BaAgZn₂Ga (Imm2), under 1 GPa by vdW-DF2 → density of states within about 0.2 eV of the Fermi level 0.566 states/eV per atom